DFT-LDA gives CoGaHfRu (F-43m) a density of states within about 0.2 eV of the Fermi level of 0.124 states/eV per atom.

HSE06 hybrid DFT predicts that Mg2AgInTe4 (I-42m) has a computed band gap of 2.0 eV.

PBEsol+D3(BJ) gives Mg2GeO4 (P-3m1) (remark: doubtful: it includes the strain energy of another functional's geometry) a formation energy of -2.4 eV per atom.

rev-vdW-DF2 gives RuTaVW (P4mm) (uniaxial strain ε = -3% along [110]) a density of states within about 0.2 eV of the Fermi level of 0.513 states/eV per atom, a mean Fermi velocity of 3.322 10⁵ m/s, an energy relative to the unstrained cell of 11.77 meV/atom and a uniaxial stress, positive in tension of -8.141 GPa.

SevenNet-0 (machine-learned potential) predicts that RbIF6 (R-3) has a lowest optical phonon at the zone centre (negative if imaginary) of -170.2 cm⁻¹.

AM05 predicts that Br4Cl2CsLiSn (C2) has a computed smallest direct gap of 2.253 eV.

r2SCAN meta-GGA predicts that HgI2O2SnSr (Cm) has a hole mass (harmonic mean over directions) of 0.913 m_e.

MACE-MPA-0 (machine-learned potential) predicts that Co2AgSi2 (P4/mbm) (remark: without LO-TO splitting) has a highest zone-center phonon frequency of 332 cm⁻¹.